[PBEsol] oxygen adatom on vanadium (110): distance to the closest V atom at the transition state for the easiest surface hop = 1.81 Å, elevation above the unadsorbed surface's outermost atom at the activated state of the easiest hop = 1.21 Å, Bader charge at the saddle point of the lowest-barrier hop = -1.10 e, absolute Hirshfeld spin moment of the adatom at the saddle point of the easiest hop = 0.00 μB